DFT results

1. Nb(111)/SiC2N4(111) interface, lattice match 2: r2SCAN+rVV10 minimum atom–atom distance between film and substrate 2.16 Å
2. Ca4As2O(001)/trigonal SiO2(01-11): r2SCAN+rVV10 with HSE06 band edges valence-band edge of Ca4As2O above that of SiO2 4.98 eV, conduction-band edge of Ca4As2O above that of SiO2 -1.03 eV
3. NiSb(10-11)/Cu2CdSiTe4(001): r2SCAN+rVV10 with HSE06 band edges (remark: this method failed a lab check: a barrier's change between two metals on one substrate) n-type Schottky barrier height 0.524 eV, p-type Schottky barrier height 0.616 eV
4. ZnO(10-10)/hexagonal GaN(10-10): r2SCAN+rVV10 with HSE06 band edges valence-band edge of ZnO above that of GaN -0.740 eV, conduction-band edge of ZnO above that of GaN -1.42 eV; vs experiment: the interface of GaN with ZnO: valence band offset 0.8 eV (GaN's edge is the higher); the interface of ZnO with GaN: conduction band offset 0.6 eV (in size, (0001) face, sputtered polycrystalline ZnO on GaN(0001), type II, higher oxygen, photoemission)
5. CdZnTe2(100) [zincblende (110)]/SrTiO3(110) interface: r2SCAN+rVV10 ideal work of separation 0.421 J/m^2, minimum atom–atom distance between film and substrate 1.92 Å, interface dipole (ID) 0.632 eV
6. Fm-3m Cu(100) on I4/mmm Sr3Ti2O7(001): r2SCAN+rVV10 minimum atom–atom distance between film and substrate 2.00 Å, interface dipole (ID) 2.48 eV
7. Fe3Si(100)/Ru(10-10) interface, lattice match 2: r2SCAN+rVV10 ideal work of separation 5.33 J/m^2, minimum atom–atom distance between film and substrate 2.45 Å, ΔΦ (Fe3Si relative to Ru) -0.510 eV
8. Bi2Se3O10(100)/MgS(100): r2SCAN+rVV10 with HSE06 band edges valence-band edge of Bi2Se3O10 above that of MgS -2.50 eV, conduction-band edge of Bi2Se3O10 above that of MgS -1.64 eV
9. CaGeN2(001)/ZnGeAs2(100): r2SCAN+rVV10 with HSE06 band edges valence-band edge of CaGeN2 above that of ZnGeAs2 -1.85 eV, conduction-band edge of CaGeN2 above that of ZnGeAs2 1.14 eV
10. SrMg2Sb2(0001)/Ge(111) interface: r2SCAN+rVV10 ideal work of separation 1.11 J/m^2, minimum atom–atom distance between film and substrate 2.68 Å, interface dipole (ID) -1.23 eV
11. P-6m2 GaSe(0001) on R-3m Al4C3(0001): r2SCAN+rVV10 ideal work of separation 0.307 J/m^2, minimum atom–atom distance between film and substrate 3.19 Å, interface dipole (ID) -0.00522 eV
12. Sr2PdO3(001)/Ag3PSe4(010) interface: r2SCAN+rVV10 ideal work of separation 0.393 J/m^2, minimum atom–atom distance between film and substrate 3.34 Å, interface dipole (ID) -1.54 eV